Computed values

At the r²SCAN-D4//ωB97X-D3(BJ) level, the gas-phase ion-pair formation e⁻ + [Al(NMe2)3]2 → Al(NMe2)3⁺ + Al(NMe2)3⁻ + e⁻ (remark: not checked against measurements) shows a thermochemical threshold at 0 K of 9.21 eV. According to PBE0-D3(BJ)//ωB97X-D3(BJ), the gas-phase dissociative electron attachment e⁻ + BMe2(OSiH3) → BMe(OSiH3) + CH3⁻ (remark: not checked against measurements) has a thermochemical threshold at 0 K of 4.31 eV. At the r²SCAN-D4//ωB97X-D3(BJ) level, the gas-phase dissociative electron attachment e⁻ + PCl2(OEt) → PCl(OEt)⁻ + Cl (remark: not checked against measurements) shows a thermochemical threshold at 0 K of 2.61 eV. At the ωB97M-V//ωB97X-D3(BJ) level, the gas-phase dissociative ionization e⁻ + ReOF3 → ReF3 + O⁺ + 2 e⁻ (remark: not checked against measurements) shows a thermochemical threshold at 0 K of 19.77 eV. At the ωB97M-V//ωB97X-D3(BJ) level, the gas-phase electron-impact dissociative ionization HfOCl₂ + e⁻ → Cl⁺ + HfOCl + 2e⁻ (remark: not checked against measurements) shows a thermochemical threshold at 0 K of 18.02 eV. At the r²SCAN-D4//ωB97X-D3(BJ) level, F-atom loss on electron ionization of gaseous SiF(OSiH₃) (products: Si(OSiH₃)⁺ + F + 2 e⁻) (remark: not checked against measurements) shows a thermochemical threshold at 0 K of 12.87 eV. At the PBE0-D3(BJ)//ωB97X-D3(BJ) level, the gas-phase dissociative ionization e⁻ + GaMe(dmae) → GaMe + dmae⁺ (rearranged) + 2 e⁻ (dmae: 2-dimethylaminoethoxo) (remark: not checked against measurements) shows a thermochemical threshold at 0 K of 7.75 eV. At the B2GP-PLYP-D3(BJ)//ωB97X-D3(BJ) level, the gas-phase dissociative ionization e⁻ + Pd(O2CH) → Pd⁺ + O2CH + 2 e⁻ (remark: not checked against measurements) shows a thermochemical threshold at 0 K of 11.35 eV. At the B2GP-PLYP-D3(BJ)//ωB97X-D3(BJ) level, the gas-phase electron-impact dissociative ionization Al(O₂CH)₃ + e⁻ → O₂CH⁺ (rearranged) + Al(O₂CH)₂ + 2e⁻ (remark: not checked against measurements) shows a thermochemical threshold at 0 K of 13.48 eV. At the ωB97M-V//ωB97X-D3(BJ) level, the gas-phase electron-impact dissociative ionization RhOI₂ + e⁻ → I⁺ + RhOI + 2e⁻ (remark: not checked against measurements; includes a large, rough spin-orbit shift) shows a thermochemical threshold at 0 K of 11.96 eV. At the CCSD(T)//ωB97X-D3(BJ) level, the gas-phase dissociative ionization e⁻ + ZnH(NEt2) → ZnH + NEt2⁺ (rearranged) + 2 e⁻ (remark: not checked against measurements) shows a thermochemical threshold at 0 K of 8.46 eV. At the B2GP-PLYP-D3(BJ)//ωB97X-D3(BJ) level, the gas-phase electron-impact dissociative ionization CH₂SH + e⁻ → H⁺ + H₂CS + 2e⁻ (parent molecule: sulfanylmethyl radical) (remark: not checked against measurements) shows a thermochemical threshold at 0 K of 15.39 eV. At the B2GP-PLYP-D3(BJ)//ωB97X-D3(BJ) level, the gas-phase ion-pair formation e⁻ + InCl3(NCMe) → InCl2(NCMe)⁺ + Cl⁻ + e⁻ (NCMe: acetonitrile) (remark: not checked against measurements) shows a thermochemical threshold at 0 K of 7.09 eV. According to ωB97M-V//ωB97X-D3(BJ), the RuCl₂(OH)⁻ + Cl dissociation channel of electron attachment to an isolated RuCl₃(OH) molecule (remark: not checked against measurements) has a thermochemical threshold at 0 K of -0.62 eV. At the B2GP-PLYP-D3(BJ)//ωB97X-D3(BJ) level, gas-phase dissociative electron capture by [InI₃]2 to give InI₃ and the InI₃⁻ anion (remark: not checked against measurements) shows a thermochemical threshold at 0 K of -1.13 eV. According to B2GP-PLYP-D3(BJ)//ωB97X-D3(BJ), the gas-phase dissociative ionization e⁻ + SH(NMe2) → SH⁺ + NMe2 + 2 e⁻ (remark: not checked against measurements) has a thermochemical threshold at 0 K of 12.74 eV. At the r²SCAN-D4//ωB97X-D3(BJ) level, the gas-phase dissociative ionization e⁻ + GeH3(SiMe3) → GeH3 + SiMe3⁺ + 2 e⁻ (remark: not checked against measurements) shows a thermochemical threshold at 0 K of 9.35 eV. According to CCSD(T)//ωB97X-D3(BJ), electron-impact ion-pair formation from gas-phase BH(NH₂) yielding BH⁺ and NH₂⁻ (remark: not checked against measurements) has a thermochemical threshold at 0 K of 13.95 eV. At the B2GP-PLYP-D3(BJ)//ωB97X-D3(BJ) level, the gas-phase dissociative ionization e⁻ + Ge(CH2tBu)Cl3 → GeCl3⁺ + CH2tBu + 2 e⁻ (remark: not checked against measurements) shows a thermochemical threshold at 0 K of 11.77 eV. At the CCSD(T)//ωB97X-D3(BJ) level, the gas-phase electron-impact dissociative ionization CBrI₃ + e⁻ → I⁺ + CBrI₂ + 2e⁻ shows a thermochemical threshold at 0 K of 11.84 eV. At the B2GP-PLYP-D3(BJ)//ωB97X-D3(BJ) level, the gas-phase ion-pair formation e⁻ + V(OMe) → V⁺ + OCH3⁻ + e⁻ (remark: not checked against measurements) shows a thermochemical threshold at 0 K of 8.92 eV. At the ωB97M-V//ωB97X-D3(BJ) level, F-atom loss on electron ionization of gaseous SiF₂ (products: SiF⁺ + F + 2 e⁻) (remark: not checked against measurements) shows a thermochemical threshold at 0 K of 13.83 eV. According to B2GP-PLYP-D3(BJ)//ωB97X-D3(BJ), Cl-atom loss on electron ionization of gaseous CClI (products: CI⁺ + Cl + 2 e⁻) (remark: this method's mean absolute error is over its lab check's limit) has a thermochemical threshold at 0 K of 11.79 eV. At the B2GP-PLYP-D3(BJ)//ωB97X-D3(BJ) level, the gas-phase electron-impact dissociative ionization SiCl₄ + e⁻ → Cl⁺ + SiCl₃ + 2e⁻ (remark: not checked against measurements) shows a thermochemical threshold at 0 K of 17.48 eV. According to ωB97M-V//ωB97X-D3(BJ), the formation of the Si(SiCl₃)⁺/Cl⁻ ion pair (cation rearranged) in electron collisions with free Si(SiCl₃)Cl molecules (remark: not checked against measurements) has a thermochemical threshold at 0 K of 7.93 eV. According to B2GP-PLYP-D3(BJ)//ωB97X-D3(BJ), the AlCl₂⁻ + NCO channel of dissociative attachment to AlCl₂(NCO) in the gas phase (remark: not checked against measurements) has a thermochemical threshold at 0 K of 3.02 eV. At the ωB97M-V//ωB97X-D3(BJ) level, the gas-phase electron-impact dissociative ionization CFCl₃ + e⁻ → Cl⁺ + CFCl₂ + 2e⁻ shows a thermochemical threshold at 0 K of 16.22 eV. According to B2GP-PLYP-D3(BJ)//ωB97X-D3(BJ), the gas-phase ion-pair formation e⁻ + Fe(OH)(Me-amd) → Fe(Me-amd)⁺ + OH⁻ + e⁻ (Me-amd: N,N'-dimethylacetamidinato) (remark: not checked against measurements) has a thermochemical threshold at 0 K of 8.85 eV. At the r²SCAN-D4//ωB97X-D3(BJ) level, the gas-phase dissociative ionization e⁻ + FeCp(CO) → FeCp + CO⁺ + 2 e⁻ (remark: not checked against measurements; a ground state's spin is unsure) shows a thermochemical threshold at 0 K of 16.13 eV. At the PBE0-D3(BJ)//ωB97X-D3(BJ) level, the gas-phase dissociative ionization e⁻ + GeH2FCl → GeHFCl + H⁺ + 2 e⁻ (remark: not checked against measurements) shows a thermochemical threshold at 0 K of 16.97 eV. At the CCSD(T)//ωB97X-D3(BJ) level, F⁻ formation from gaseous C₂F₃Cl by electron-induced ion-pair dissociation, leaving CFClCF⁺ (parent molecule: chlorotrifluoroethylene) (remark: not checked against measurements; a ground state's spin is unsure) shows a thermochemical threshold at 0 K of 11.89 eV. According to r²SCAN-D4//ωB97X-D3(BJ), the gas-phase dissociative ionization e⁻ + (SiMe2OMe)2O → CH3OSi(CH3)2OSi(CH3)2OCH2⁺ (rearranged) + H + 2 e⁻ (parent molecule: 1,3-dimethoxytetramethyldisiloxane) (remark: not checked against measurements) has a thermochemical threshold at 0 K of 9.72 eV.